DFT results

Crystal, Space group, System, Method, Density of states within about 0.2 eV of the Fermi level [states/eV per atom]
cubic TiNbTa4 intermetallic, F-43m, fixed TiNbCr4 cell, hybrid DFT (HSE06), 0.654